Simulation summary

In3GaO6 (Ia-3)
functional: r²SCAN
static dielectric constant: 11.2